| crystal | space group | theory | computed widest DOS gap near the Fermi level EF [eV] | computed electronic gap between occupied and empty levels [eV] |
|---|---|---|---|---|
| GeSi9 | Cm | DFT-LDA | 0.505 | 0.505 |
| ordered Sc0.4In0.2Al0.4N | R-3m | DFT-LDA | 1.341 | 1.341 |